compound  case  functional  remark  defect level (+2/+1) above EV of a-InGaZnO4 [eV]
substitutional C on an O site with added H near the amorphous SiO2/amorphous InGaZnO4 interface  in the amorphous InGaZnO4, 2.5 Å away from interface 2  HISS  one site in one model; a metastable level in HSE06; the glass itself may hold the carrier; includes a wider rearrangement of the stack; an unsure charge correction; its depth differs with its charge; the same calculation in HSE06 missed its lab check  2.78